DFT results

1. amorphous In-Ga-Zn oxide (In:Ga:Zn = 1:1:2), Ga atom (bonded to 4 O; 3.11 Å from the defect) at interstitial H (charge -1; as H on metal; nearest metals Ga at 1.6 Å, Zn at 2.1 Å, Ga at 2.6 Å, Zn at 2.7 Å and Ga at 3.1 Å): HSE06 on r²SCAN geometries (remark: such values missed their lab check; a learned potential made the glass; usually not the lowest form at this charge; the sign means little, as η is near 1) ⁷¹Ga NMR quadrupolar coupling parameter C_Q -14.0 MHz
2. amorphous Al2O3 on amorphous InGaZnO4, Ga atom (bonded to 4 O at 1.77 to 1.93 Å; 5.9 Å from the defect's centre; 2.2 Å into the amorphous InGaZnO4 from the interface) at C on O's site with added H (charge +3; 0.3 Å into the amorphous InGaZnO4 from the interface) in a stack: HSE06 ΔSCF (remark: atoms' shifts narrowly missed their lab check; one small model of the interface; includes a wider rearrangement of the stack; atoms move off their sites; a lower structure may be missing) defect-induced shift in the Ga 2p binding energy of the same atom 0.36 eV
3. a-InGaZnO (In:Ga:Zn = 2:3:1), Ga atom (bonded to 6 O; 3.79 Å from the defect) at an O vacancy holding one H (charge -1; as H on metal; the missing O was bonded to 2 In and 1 Ga; nearest metals Ga at 1.8 Å, In at 2.2 Å, In at 2.2 Å, Ga at 3.4 Å and In at 3.5 Å): DFT-r2SCAN (remark: such values missed their lab check; a learned potential made the glass; it may ionize in a larger cell; metals trap two of the electrons, and in HSE06 such forms are almost never as stable as charge +1; includes a lasting rearrangement of the glass) ⁷¹Ga NMR quadrupolar coupling parameter C_Q 9.0 MHz, quadrupolar asymmetry parameter ηQ 0.87
4. iridium monosilicide [Pnma], randomly distributed substitutional Ir on Si sites, mean over directions with stationary atoms, defect-to-lattice-site ratio 3.0:100, or 6% of the silicon positions: PBEsol + Kubo-Greenwood (remark: not checked against measurements; part may come from the host's own distortion; a cell changed shape, which a film might not allow) residual resistivity ρ0 165 μΩ-cm, residual resistivity per unit defect concentration 55 μΩ cm per % of sites
5. amorphous Ta2O5, one Ar atom, at one cell's bottleneck, in a ring of 5 Ta and 5 O atoms, centred 1.9 Å from the nearest atom of the undisturbed glass, closest contact Ar to O 2.65 Å: r²SCAN+rVV10 (remark: a learned potential made the glass) hop distance over the barrier 5.6 angstrom, largest net host-atom displacement for the hop across the barrier 0.2 angstrom, diffusion barrier of that individual hop from its less stable site, with coarser settings 1.04 eV, Em of that single hop from its lower-energy site (coarser settings) 1.51 eV
6. amorphous In-Ga-Zn oxide (In:Ga:Zn = 1:1:4), O atom (neighbours Ga at 1.81 Å (which has 4 O), Zn at 1.94 Å (4 O), Ga at 1.98 Å (4 O); 2.94 Å from the defect) at an O vacancy (charge 0; the missing O was bonded to 1 In, 1 Ga and 2 Zn; nearest metals Ga at 1.6 Å, Zn at 1.7 Å, In at 2.4 Å, Zn at 2.6 Å and Zn at 3.3 Å): LAK ΔSCF on r²SCAN geometries (remark: not checked against measurements; a learned potential made the glass) EB(O 1s) − ⟨EB(O 1s, defect-free film)⟩ -0.34 eV
7. reaction Rh(CH₂CHCHCH₂)* + O* → Rh* + CH₂CHCHCH₂O* on Rh(111): r²SCAN+rVV10//rev-vdW-DF2 (remark: this method puts whole depositions too far uphill; the slab's lower magnetic state isn't used) reaction energy with each species adsorbed separately 0.78 eV
8. the gas-phase dissociative electron attachment e⁻ + SiH3OO → SiH3O⁻ + O, parent molecule: silylperoxyl radical: ωB97M-V//ωB97X-D3(BJ) (remark: not checked against measurements) thermochemical reaction threshold ΔE(0 K) -0.48 eV
9. a free-standing (111) film of 3 cation layers cut from polar orthorhombic (Pca21) ZrO2, polar axis c, with 4 × (O replaced by 2 F) on each face per 46 Å² cell: PBEsol on r²SCAN+rVV10 geometries (remark: not checked against measurements; it may have no barrier to the lower form; only metastable) ΔE_vac (P+ surface minus P− surface) -0.47 eV
10. the 180° domain wall on (21-30) in wurtzite CuBr, an IDB* with a kink every 2½ cells, whose step moves those kinks: r²SCAN+rVV10 (remark: not checked against measurements) ΔP across the domain wall 60.5 μC/cm2
11. one Fe atom on free-standing monolayer h-BN with a six-atom hole (one ring) whose 6 rim atoms each carry one H, where the adatom comes to rest: r²SCAN+rVV10 (remark: this method missed its lab check) magnitude of z relative to the sheet midplane 1.50 angstrom
12. Si₀.₅Ge₀.₅(100)-2×1 capped with one H per dimer atom, etch step (*Ge)(*GeH)(*Si)SiH + Cl2(g) → (*Ge)(*Si)SiHCl + *GeHCl (Cl2 breaking the Si-Ge dimer bond), Si site, starting bonds (Å): H 1.49, Si 2.36, Ge 2.40, Ge 2.45, cell 1.22 nm²: transition-state theory on r²SCAN+rVV10 (remark: this method missed its lab check on barriers; a lower path may exist; one random arrangement of the alloy) log10 of the rate of passing over the activation barrier in s⁻¹ per available site, gas reactant at 1 Torr, 25 °C 1.6, log10 of the rate of passing over the activation barrier in s⁻¹ per available site, gas reactant at 1 Torr, 250 °C 2.2, log10 of the rate of passing over the activation barrier in s⁻¹ per available site, gas reactant at 1 Torr, 600 °C 2.7, common logarithm of the elementary-step rate constant in s⁻¹ at 25 °C, referenced to the adsorbed state 7.5, common logarithm of the elementary-step rate constant in s⁻¹ at 250 °C, referenced to the adsorbed state 9.6, common logarithm of the elementary-step rate constant in s⁻¹ at 600 °C, referenced to the adsorbed state 10.8
13. amorphous InGaZnO₄ with a low mass density of 4.75 g cm⁻³, Zn atom (neighbours O at 1.83, 1.90 and 2.06 Å; nearest metal In at 2.86 Å), melt-quench model no. 6, without defects: DFT-r2SCAN (remark: not checked against measurements; a learned potential made the glass) Zn 1s XPS binding energy shift (initial-state approximation) referenced to the mean of all Zn sites in the defect-free film 0.58 eV
14. a-InGaZnO (In:Ga:Zn = 3:1:1), O atom (bonded to 3 In; 3.45 Å from the defect) at an O vacancy (charge +2; the missing O was bonded to 4 In; nearest metals In at 2.3 Å, In at 2.4 Å, In at 2.5 Å, In at 2.6 Å and In at 3.6 Å): DFT-r2SCAN (remark: not checked against measurements; a learned potential made the glass; without the cell's charged background, about 0.2 eV higher per unit of positive charge; with the core hole its sign may differ) O 1s XPS binding energy shift (initial-state approximation) referenced to the mean of all O sites in the defect-free film -0.17 eV, O 1s BE shift (initial state only, same atom, defective minus pristine) 0.06 eV
15. clean (0001) surface of ruthenium, reaction Ru(dmbd)(CO)3 → C9H9O3Ru* + H* (by C-H scission; Ru(dmbd)(CO)3 = tricarbonyl(2,3-dimethylbutadiene)ruthenium) at a full inhibitor layer of acetylacetone (enol) (bound by Hacac → C5H7O2* + ½ H2; 2.5 per nm²), less one molecule per cell,, 1.57 nm² supercell, gas pressure 10 Pa: transition-state theory on rev-vdW-DF2//r²SCAN+rVV10 (remark: not checked against measurements; the inhibitors move aside, over an unknown barrier; with estimated vibrations) log10[k(250 °C)/s⁻¹] for the adsorbed precursor state reacting 9.8
16. clean TiN(100), reaction Ru(dmbd)(CO)3 → Ru(dmbd)(CO)2* + CO* (Ru(dmbd)(CO)3 = tricarbonyl(2,3-dimethylbutadiene)ruthenium) at a full inhibitor layer of ethanol (bound by EtOH → C2H5O* + ½ H2; 6.7 per nm²), less one molecule per cell,, 1.78 nm² of surface per supercell: r²SCAN+rVV10 QTAIM charge of the reacting Ti atom at the transition state 1.89 e, QTAIM charge of the reacting N atom at the transition state -1.69 e, QTAIM charge of the reacting Ru atom at the transition state 0.77 e, QTAIM charge of the reacting C atom at the transition state 0.87 e
17. (OH + H)/Si(100)-(2×1) with one pair on every dimer and all pairs oriented alike along the row, band of the Hf-N stretch of N bonded to two C and Hf (mixed with the rock of CH3 bonded to N; 3 modes per cell) at the reacting site after the step O-H* + Hf(NEtMe)4 → O-Hf(NEtMe)3* + HNEtMe, computational cell 1.2 nm² in area: rev-vdW-DF2 (remark: the product may have lower forms) average length of the stretching bonds 2.044 angstrom
18. Mo(CO)₆ adsorbate on 4H-SiC(0001) with a complete Si–OH termination layer, non-dissociative adsorption, θ = 1.02 nm⁻²: ωB97M-V//r²SCAN+rVV10 (remark: not checked against measurements; an idealized termination) E_ads (negative for stable adsorption) -0.45 eV
19. methylated amorphous SiO2 (a model of SiOCH), with 2.8 Si-CH3 and 1.4 OH per nm², ethanol adsorbed, 1.45 nm² cell: transition-state theory on ωB97M-V//r²SCAN+rVV10 (remark: not checked against measurements; one patch of a glass that a learned potential made; the slab may have a lower form) activation energy of non-dissociative desorption at 250 °C (Arrhenius) 0.66 eV, log10(k_des/s⁻¹) for molecular desorption at 150 °C 8.6, log10(k_des/s⁻¹) for molecular desorption at 250 °C 10.2, log10(k_des/s⁻¹) for molecular desorption at 350 °C 11.2, log10(k_des/s⁻¹) for molecular desorption at 450 °C 11.9
20. surface reaction CH₃N(C)CH₂CH₂N(CH₂)CH₃_ads → CH₃N(C)CH₂CH₂N(CH)CH₃_ads + H_ads on NiAl(110), Al/Ni termination: RPBE//rev-vdW-DF2 transition-state energy relative to the adsorbed reactant 0.90 eV
21. clean (110) surface of molybdenum, HfCl4 adsorbed on a full inhibitor layer of acetic acid (bound by AcOH → C2H3O* + O* + ½ H2; 3.9 per nm²), less one molecule per cell,, 1.54 nm² of surface per supercell: r²SCAN+rVV10 nearest-neighbor distance from the molecule's Cl to surface Mo 2.53 angstrom, d_min(Hf_molecule–O_inhibitor) 2.06 angstrom, vertical distance of the precursor's Hf above the undisturbed layer's highest heavy atom -0.4 angstrom, net QTAIM (Bader) charge of the adsorbed species -0.14 e
22. Ir adatom (single) on Ir(111), top layer Ir_3Zn in composition: r²SCAN+rVV10 (remark: this method missed its lab check on metal adatoms; the program warned about an electronic state; the added element's arrangement is assumed) E_ads (vs. isolated atom, negative = bound) -5.941 eV
23. the reaction Co(CH3NC(CH2)NCH3)(Me-amd)* → Co(Me-amd)* + CH3NC(CH2)NCH3* on Si-terminated CoSi2(111), Me-amd: N,N'-dimethylacetamidinate: r²SCAN+rVV10//rev-vdW-DF2 (remark: the same calculation in rev-vdW-DF2 missed its lab check; the barrier may be too low, as DFT didn't follow the whole path) transition-state energy relative to the adsorbed reactant 1.02 eV
24. elementary step *SiIN(C(CH₃)(NCH(CH₃)₂))(CH(CH₃)₂) → *iPr-amd + *SiI on NiSi(111) (Ni/Si-terminated), iPr-amd: N,N'-diisopropylacetamidinate: optB88-vdW//rev-vdW-DF2 (remark: the same calculation in rev-vdW-DF2 missed its lab check; the surface itself rearranges; the saddle has no imaginary mode on a rigid slab; the saddle is mainly another motion than the bond's breaking) transition-state energy relative to the adsorbed reactant 0.26 eV